* Li3TaSe2Te2 in Cmm2: PET-OMat-S (machine-learned potential) shear modulus (Hill average) 4.50 GPa, Young's modulus (Hill average) 11.47 GPa, Poisson's ratio (Hill average) 0.275, longitudinal speed of sound in a polycrystal 1.962 km/s, transverse speed of sound in a polycrystal 1.092 km/s, elastic Debye temperature 111.9 K
* Pd6GeSi2 in No. 174, +2% uniaxial deformation along [0001]: DFT (PBE) (remark: doubtful: the k-mesh, or the interpolation on it, may be too coarse) density of states within about 0.2 eV of the Fermi level 0.223 states/eV per atom
* La2GaAlO6 in R-3, on the lattice of In2GaAlO6: DFT (PBEsol) mean distance to the nearest neighbour 1.974 Å, mean distance from the La site to its 6 nearest neighbours 2.558 Å
* PbSn2SSe2 in P-3m1, -3.6% biaxial strain in the (11-20) plane, other dimensions held: optB86b-vdW energy relative to the unstrained cell 30.64 meV/atom, mean in-plane stress, positive in tension -5.407 GPa